Computed values

[r²SCAN+rVV10 on rev-vdW-DF2 geometries] bare Ni(111), ordered monolayer of the thiol C6HF5S (R-SH → RS* + ½ H2, R = pentafluorophenyl) (remark: not checked against measurements; a small difference, which magnifies errors): ΔE_rxn per additional molecule for a coverage change from 3.21 to 3.85 nm⁻² (exothermic if negative) = -1.9 eV
[HSE06 + one-dimensional multiphonon theory] β-trisilicon tetranitride, Hf–Mg defect pair (Hf_Si–Mg_Si), spin state with total moment 1 μB for defect charge +1 and 0 μB for defect charge 0, metastable form of the defect at charge 0 (remark: from an extrapolated curve; such values missed their lab check badly, and real capture can be far faster): σp (direct multiphonon, 300 K, q = 0) = 9.2e-15 cm², σp (direct multiphonon, 150 K, q = 0) = 1.1e-14 cm², σp (direct multiphonon, 450 K, q = 0) = 9.5e-15 cm², Cp (300 K, direct multiphonon capture, defect charge q = 0 before capture) = 1.1e-07 cm³/s, activation energy of the hole capture cross section near 300 K for charge state 0 = 0.00 eV
[r²SCAN on HSE06 geometries] rutile tin(IV) oxide, Au at the Sn position (Au_Sn), charge 0, spin 1/2, about C2h symmetry, nucleus: Sn with 6 O at 2.02 to 2.07 Å, 3.75 Å from the atom with the most spin, mean of 2 alike (remark: the isotropic part lacks core polarization): a_iso(¹¹⁹Sn) = -13.7 MHz, axial component b of the tin-119 hyperfine tensor (A∥ = A_iso + 2b) = -5.62 MHz
[PBEsol on rescaled r²SCAN geometries] TaN (Fm-3m), free-standing 2.2 nm thick (100) film, 10 atomic layers: g(EF), electronic density of states per atom at the Fermi level = 0.345 states/(eV atom)